Computed values

Compound & Symmetry & Functional & Inverse screening length μ [Å⁻¹] \\
\hline
Li4Cd2P2Se & P-3m1 & a fit to the RPA's screening (on r2SCAN's bands) & 1.17 \\